First-principles data

LDA gives Sn3Si2Ge (space group Imm2) ((001) in-plane biaxial strain of -1.5%, no out-of-plane cell relaxation) an E(ε) − E(0) of 5.722 meV atom⁻¹ and a mean biaxial stress (tension positive) of -2.400 GPa.
r2SCAN predicts that Pb2MgSnSe4 (space group P2/m) (+0.75% axial strain in the [010] direction) has a volume per atom of 26.8 A^3/atom.
r2SCAN predicts that CrB (space group Cmcm) (+1.2% shear strain between [100] and [010]) has a lowest optical phonon frequency at Γ (imaginary shown as negative) of 287.6 cm^-1.
r²SCAN+D3(BJ) predicts that Zr3S2Se4 (space group P3m1) has a volume per atom of 24.6 A^3/atom.